First-principles data

[r2SCAN] NaScTi2O6 (space group P21/m): density = 4.16 g/cm³, energy above competing phases = 24 meV/atom, cohesive energy = 6.41 eV/atom
[PBE] tantalum platinum boride (TaPtB) (space group Cmcm): density = 16.74 g/cm³, cohesive energy = 7.38 eV/atom, states at Fermi level = 0.32 per eV per atom
[PBE] uranium molybdenum boride (UMoB4) (space group Cmmm): density = 10.00 g/cm³, cohesive energy = 6.80 eV/atom, states at Fermi level = 0.83 per eV per atom
[r2SCAN+rVV10] Bi2SeS2 (space group Pnma): density = 7.00 g/cm³, energy above competing phases = 13 meV/atom, cohesive energy = 3.23 eV/atom